Calculated properties

PdNiAuIn2 intermetallic (P3m1), (11-20) surface, d_slab = 8.7 Å
functional: SCAN+rVV10
remark: doubtful
density of states within about 0.2 eV of the Fermi energy: 0.498 states/eV per atom

Y3ScIn4 intermetallic (P4/mmm), (110) surface, d_slab = 7.7 Å
functional: hybrid DFT (HSE06)
density of states within about 0.2 eV of the Fermi energy: 0.754 states/eV per atom

SrYGa4 (I-4m2), (100) surface, 6.3 Å film
functional: DFT (r2SCAN)
density of states within about 0.2 eV of the Fermi energy: 0.719 states/eV per atom

strontium lanthanum nickel oxide (SrLaNiO4) (I4mm), (100) surface, d_slab = 3.8 Å
functional: DFT (PBEsol)
density of states within about 0.2 eV of the Fermi energy: 0.373 states/eV per atom
maximum atom-resolved spin moment: 0.636 μB

LaRhNP (P4/nmm), (100) surface, 5.8 Å film
functional: DFT (PBEsol)
density of states within about 0.2 eV of the Fermi energy: 0.501 states/eV per atom

lanthanum gold arsenide (LaAuAs) (P6_3/mmc), (11-20) surface, d_slab = 4.4 Å
functional: DFT (r2SCAN)
density of states within about 0.2 eV of the Fermi energy: 0.474 states/eV per atom

Y4RuCu3 intermetallic (P4/mmm), (110) surface, d_slab = 12.0 Å
functional: DFT (LDA)
density of states within about 0.2 eV of the Fermi energy: 0.880 states/eV per atom

chromium indium chloride (Cr2InCl6) (P-31m)
functional: DFT (PBEsol)
density of states within about 0.2 eV of the Fermi energy: 0.715 states/eV per atom
spin polarization near EF: 100 %